compound  space group  system  functional  remark  mean electron effective mass [m_e]  measured
ordered KTa0.5Nb0.5O3  No. 8  uniaxial [001] strain of +2%, laterally clamped  HSE  -  0.63  -
HgO  P3221  +1.5% biaxial strain in the (10-10) plane, other dimensions held  rev-vdW-DF2  doubtful: the differences between the cells may be largely numerical noise or rounding  1.85  -
Rb2PbSe2O8  R-3m  -  OFR2  -  0.61  -
carbon ditelluride  No. 60  -  r2SCAN+D3(BJ)  doubtful  0.70  -
CH2ClI  Pna21  at 2 GPa  HSE06+D3(BJ)  -  1.08  -
KGaGeO4  I-4  -3% uniaxial strain along [110], other dimensions held  r²SCAN  -  0.52  -
KLiSn4Cl10  I422  at 1.5 GPa  revTPSS  -  0.55  -
ordered Mg0.25Cd0.75S0.5Se0.5  No. 160  -  TASK  -  0.21  -
ScInGaAlS6  No. 146  -  GGA-PBEsol  doubtful  0.71  -
K4CuAgSbBi  No. 8  uniaxial [001] strain of +1%  r²SCAN  -  0.33  -
CH4N2Se  No. 113  ε_biax = +2% in the (001) plane  r2SCAN+D4  doubtful: the result may have an error that comes from the set-up or the analysis  2.06  -
Cs4RbCuSb2  R-3m  -1% uniaxial strain along [1-100]  LDA  -  0.16  -
tetragonal rutile tin(IV) oxide  -  ε_biax = -1.5% in the (100) plane  WC  -  0.18  unstrained SnO2 (rutile, P42/mnm): electron mass 0.24 m_e
KBiHf2O6  Amm2  -  r2SCAN+rVV10  doubtful  1.14  -
Mg2Al2Te5  No. 164  -  r2SCAN+D3(BJ)  -  0.31  -
C10H8Br2Cl2N2Pd  No. 2  -  r2SCAN+D3(BJ)  doubtful  7.72  -